Simulation summary

Compound, Symmetry, Case, Functional, Remark, Result, experiment
SnZnO2, Pm, -, r2SCAN, -, lattice constant a 4.759 Å; lattice constant b 3.316 Å; lattice constant c 7.626 Å, -
K5PtAuO2, P4/mmm, "neutral H interstitial, 36-atom cell", r2SCAN+D3(BJ), -, net spin moment of the cell 1 μB; largest spin moment on one atom 0.124 μB, -
ordered Cu2ZnSi0.5Ge0.5S4, C2, -, r2SCAN, -, hole mass (harmonic mean over directions) 0.638 m_e, -
(010) CaTa2O6 surface, C2/m, thickness t = 7.6 Å, HSE06, -, theoretical band gap 5.35 eV, bulk CaTa2O6 (phase not stated): band gap = 4.0 eV
L12-ordered CoPt3, -, "Cu dopant on a Co site, 1 in every 8 substituted", r2SCAN, -, density of states within about 0.4 eV of the Fermi level 0.838 states/eV per atom; spin polarisation near the Fermi level -21.22 %; net spin moment of the cell 20.74 μB; largest spin moment on one atom 2.286 μB, -
ordered PbSnTe1.25Se0.75, Cm, -, SOGGA11, doubtful: it includes the strain energy of another functional's geometry, energy of mixing from PbSnSe2 and PbSnTe2 in the P21/m structure 65.56 meV/atom, -
Sc3Ir6AlGa20, C2, -, r2SCAN-L, -, density of states within about 0.4 eV of the Fermi level 0.423 states/eV per atom, -
(001) Sc5Rh6Ga surface, Immm, thickness t = 13.3 Å, PBEsol, -, work function 4.07 eV, -
(11-20) Rb2LiRhBr6 surface, P-3m1, thickness t = 14.5 Å, SevenNet-l3i5+D3(BJ) (machine-learned potential), -, surface energy 0.24 J/m², -
(100) Cu2SiSSe2 surface, Cmc21, thickness t = 17.0 Å, LDA, -, electron affinity 3.78 eV, -
Sr2HfTiO6, C2/m, "In substituting for Ti, 1 in 4", r2SCAN, -, substitution energy 7.45 eV, -
Ag2TeI6, P-31m, "atomically thin sheet, N = 4 layers", HSE06+D3, -, electron affinity 4.27 eV, -